- reactant complex of the gas-phase abstraction Ni(dmap)2 + CH3 → Ni(CH3N(CH3)CH2C(CH3)O)(dmap) + CH4, doublet; dmap: 1-dimethylamino-2-propoxide: PW6B95-D3(BJ)//ωB97X-D3(BJ) (remark: not checked against measurements) ΔH(298 K) relative to separated reactants -49.9 kJ mol⁻¹
- entrance-channel complex of the gas-phase RuH₂(PF₃)₃ + CH₃CH₂I → RuH₂(C₂H₅)I(PF₃)₃ oxidative addition, S = 0: r2SCAN-D4//ωB97X-D3(BJ) (remark: not checked against measurements) ΔH(298 K) relative to separated reactants -109.8 kJ mol⁻¹